{"compound": "AuSe", "space_group": "P63mc, hexagonal", "method": "r²SCAN+rVV10", "remark": "doubtful: it includes the strain energy of another functional's geometry", "total energy with respect to the C2/m structure (form 1) [meV atom⁻¹]": 255.8}